First-principles data

Task: estimate the OFR2 result for orthorhombic Cd$_2$HgZnSe$_4$ (#44) (remark: doubtful: it includes the strain energy of another functional's geometry).
Answer: E$_{form}$ -0.6 eV/atom

Q: What does r2SCAN meta-GGA give for monoclinic sodium pyrosilicate (#13) (-1% equibiaxial strain in (001))?
A: The longest Na–neighbour distance in the first coordination sphere is 2.509 angstrom.